Computed values

Task: estimate the r2SCAN result for tetragonal Pd2ZnIn (space group #123).
Answer: colour parameter L* 77, CIELAB red-green coordinate a* 15, b* (CIELAB color) 19 and C*ab 24

Q: What does r2SCAN give for SnTaNbO6 (space group P-31c)?
A: The energy above hull (E_hull) is 96 meV per atom, the cohesive energy is 6.42 eV/atom, the mass density is 6.44 g/cm^3 and the formation energy E_f calculated with spin–orbit coupling (SOC) is -2.564 eV/atom.

Q: What does r2SCAN give for orthorhombic Ti3MnN (space group #63)?
A: The shear elastic modulus is 72.6 GPa, the elastic modulus (E) is 184 GPa, the lateral contraction ratio ν is 0.27, the mass density is 5.16 g/cm^3, the B is 132 GPa and the elastic anisotropy index Aᵁ is 0.73.

Q: What does r²SCAN+rVV10 give for monoclinic metatelluric acid (H2TeO4) (space group #14)?
A: The hole density-of-states effective mass is 2.6 m₀, the valence-band effective DOS at 300 K is 1e+20 cm^-3 and the energy offset between the first and second valence bands is 0.44 eV.

Task: estimate the r²SCAN with spin–orbit coupling result for cubic TlBa2SbO6 (space group #225).
Answer: spin splitting of the valence band 0.00 meV, VB spin-splitting coefficient α 0.00 eV Å, magnitude of the conduction-band spin splitting 0.00 meV and k-linear conduction-band spin-splitting coefficient 0.00 eV Å

Task: estimate the HSE06 result for Li3AmBr6 (space group C2).
Answer: calculated minimum direct band gap 2.54 eV

Task: estimate the r²SCAN+U shifted to the HSE06 gap result for monoclinic lithium nickel silicate (Li2NiSiO4) (space group #7).
Answer: refractive index at 589 nm nearly normal to the ab plane 1.69, index of refraction for b-polarized light (589 nm) 1.71 and refractive index for 589 nm light polarised at an angle of 5° to the a-axis 1.71

Q: What does r2SCAN give for chalcopyrite NaPN2 (space group I-42d)?
A: The mean Na Bader volume is 7.9 Å³, the mean P Bader volume is 3.5 Å³ and the mean N Bader volume is 15.8 Å³.

Task: estimate the r2SCAN result for orthorhombic SrIn3Ga2 (space group #71).
Answer: imaginary part of the interband dielectric function at 0.5 eV 106, imaginary part of the interband dielectric function at 0.75 eV 66, imaginary part of the interband dielectric function at 1 eV 48, imaginary part of the interband dielectric function at 1.25 eV 34, imaginary part of the interband dielectric function at 1.5 eV 27 and imaginary part of the interband dielectric function at 2 eV 29

Task: estimate the r2SCAN result for hexagonal BaAu6In4 (space group #174).
Answer: calculated bandgap energy 0.0 eV

Task: estimate the HSE06 result for monoclinic Sr7Mn4O12 (space group #14).
Answer: calculated bandgap energy 2.8 eV

Task: estimate the HSE06 result for monoclinic SrSnI4 (space group #12).
Answer: calculated minimum direct band gap 2.97 eV, calculated band-gap energy (incl. SOC) 2.68 eV and calculated smallest same-k valence-to-conduction gap with SOC 2.80 eV

Q: What does r²SCAN+rVV10 give for monoclinic TlLa2Cl7 (space group #12)?
A: The average volume per atom is 34 Å³/atom.

Task: estimate the r2SCAN result for hexagonal Hf6RuSi2 (space group #189).
Answer: mean Hf Bader volume 16.5 Å³, mean Ru Bader volume 24.2 Å³ and mean Si Bader volume 23.9 Å³

Q: What does r2SCAN give for Sc5Ti3N8 (space group R-3m)?
A: The imaginary part of the interband dielectric function at 0.5 eV is 11, the imaginary part of the interband dielectric function at 0.75 eV is 3.1, the imaginary part of the interband dielectric function at 1 eV is 1.8, the imaginary part of the interband dielectric function at 1.25 eV is 1.3, the imaginary part of the interband dielectric function at 1.5 eV is 1.2 and the imaginary part of the interband dielectric function at 2 eV is 1.2.

Task: estimate the r2SCAN result for tetragonal Ba2CaMg (space group #99).
Answer: ε1 at 633 nm -7.1 and optical dielectric constant (imaginary part, 633 nm) 8.4